Simulation summary

Sr3CaSO3 in Pm-3m by SG4 (remark: doubtful: the cell and its end members may not have kept one structure) => alloy formation enthalpy from the Pm3̄m parent compounds Sr₃CaO₄ and Sr₃CaS₄ 256.1 meV per atom